Computed values

PBEsol ΔSCF on r2SCAN+rVV10 geometries run on Cl–Si(100)(2×1) with one Si–Cl bond per dimer atom, C atom (in CH2; bonded to 2 H, and to 2 Si of the surface) of reacted CH2 (inserted into a surface Si-Si bond), coverage 0.85 per nm² (remark: not checked against measurements; other products may be lower) finished: C 1s XPS peak shift in binding energy, referenced to C with 4 bonded H neighbours in CH4 vapour = -1.72 eV
HSE06 ΔSCF on r2SCAN+rVV10 geometries run on amorphous SiO2 with 4.1 OH groups/nm², C atom (in CH5OSi; bonded to 3 H and Si) of the adsorbed product of the step O-SiHMe(OEt)* + H2O → O-SiHMe(OH)* + EtOH (earlier: SiHMe(OEt)2 binds at O-H and loses OEt as EtOH), coverage 0.69 per nm² (remark: not checked against measurements; one small patch, and a learned potential made the glass; the surface is metastable, as it has a lower form; the product may have lower forms) finished: core-level C 1s binding-energy shift (relative to C bonded to 3 H and Si in gaseous SiHMe(OEt)2) = 0.12 eV